Calculated properties

According to DFT-HSE06, the (11-20) surface of Hf2ZnC in R-3m (9.7 Å film) has a computed electronic band gap of 0.00 eV.
According to DFT-r2SCAN, a (100)-oriented YCuO3 surface in Pnma, No. 62 (t_film = 6.2 Å) has a computed electronic band gap of 0.57 eV.